Computed values

Within optB88-vdW//rev-vdW-DF2, RhH(PF3)4 on the (111) surface of rhodium precovered with 5.1 phosphorus atoms per nm² (1.57 nm² cell) (remark: the same calculation in rev-vdW-DF2 missed its lab check on clean surfaces; it binds differently on the clean surface) is found to have an adsorption energy relative to that on the clean surface (positive = destabilized) of 0.53 eV. Within r²SCAN+rVV10//rev-vdW-DF2, atomic oxygen bound to Ru(0001) in the presence of 1.9 preadsorbed Cp ligands per nm² (1.59 nm² cell) (remark: the same calculation in rev-vdW-DF2 missed its lab check on clean surfaces; the clean surface's cell may differ in width) is found to have an adsorption energy relative to that on the clean surface (positive = destabilized) of 0.08 eV.